First-principles data

Compound & Symmetry & Case & Theory & Remark & Result & experimental value \\
\hline
MoCrRh6 & P-6m2 & - & r2SCAN & - & calculated band gap 0.00 eV & - \\
yttrium zirconium oxide Y3ZrO6 & R-3 & - & the RPA on formation and cohesion (on r2SCAN's orbitals) & from hcp Zr & formation energy by the RPA -3.69 eV per atom & - \\
Mg3WP4 & Pca21 & - & r2SCAN+rVV10 & - & calculated band gap 0.50 eV & - \\
C2Ni2O12Si3 & C2/m & - & r2SCAN+U & - & largest altermagnetic splitting 0.27 eV; mean altermagnetic splitting 0.060 eV; lead of the best altermagnetic order over the best other -0.1 meV per magnetic atom & - \\
lanthanum nickel gold antimonide LaNi2Au3Sb4 & R-3m & - & r2SCAN+rVV10 & - & density 10.44 g/cm³; energy above competing phases 162 meV/atom; cohesive energy 3.98 eV/atom; states at Fermi level 0.52 per eV per atom & - \\
intermetallic Ta6IrAu & Pm-3 & - & r2SCAN & - & bulk modulus 237 GPa & - \\
Na6Cd2O2(O2)3 & R3m & - & HSE06 & - & calculated least direct gap 1.34 eV; calculated band gap with spin-orbit coupling 1.32 eV & - \\
In2SnSe & R3m & - & r2SCAN+rVV10 & - & shear modulus 11 GPa; Young's modulus 30 GPa & - \\
titanium niobium carbide TiNb2C3 & P-3m1 & - & r2SCAN & - & formation energy -0.77 eV per atom & - \\
intermetallic Fe6InSn & P-6m2 & (11-20) surface & r2SCAN & - & surface energy 1.48 J/m² & - \\
copper magnesium manganese oxide Cu2MgMn3O8 & P4_332 & transition: Curie & HSE06 fit to orders & - & mean-field Curie temperature by the fit to orders in HSE06 137 K; Curie-Weiss temperature by the fit to orders in HSE06 137 K; magnon bandwidth by the fit to orders in HSE06 35 meV; spin-wave stiffness by the fit to orders in HSE06 31 meV Å² & CuMg0.5Mn1.5O4 (alloy, spinel, Fd-3m): Curie-Weiss temperature 45 K (treated at 900 C in O2, furnace cooled) \\
intermetallic MgCo & Fd-3m & - & PBEsol+DMFT at 600 K with a fixed double counting, paramagnetic & - & paramagnet's gap by DMFT 0.0 eV; mass enhancement by DMFT 1.60; electronic heat capacity coefficient γ by DMFT, per formula unit 6.5 mJ/(mol K²); largest instantaneous local moment along one axis by DMFT 1.48 μB; paramagnet's largest lasting local moment along one axis by DMFT 0.50 μB & - \\
intermetallic Ir2CoAl & P4/mmm & - & r2SCAN & - & formation energy -0.44 eV per atom & - \\
K2NiF4-type Ca2O4Si & - & - & r2SCAN & - & formation energy -3.17 eV per atom & Ca2O4Si (β, P21/c): formation enthalpy -538 kcal/mol, or -3.333 eV/atom (single crystal, 298 K) \\
intermetallic RbAu & P6_3/mmc & - & r2SCAN & - & magnetic moment 0.00 μB per atom & - \\
In2SiTe5 & C222_1 & - & PET-MAD, harmonic, on a structure that the potential relaxed and DFT didn't & - & lowest optical phonon at Γ (negative if imaginary) by a learned potential 32 cm⁻¹; highest phonon at Γ without the LO shift by a learned potential 404 cm⁻¹; lowest phonon among the waves that double the cell (negative if imaginary) by a learned potential 16 cm⁻¹; most imaginary phonon (negative, or 0 if there is none) by a learned potential 0 cm⁻¹; top of the phonon spectrum by a learned potential 408 cm⁻¹; mean phonon frequency by a learned potential 127 cm⁻¹ & - \\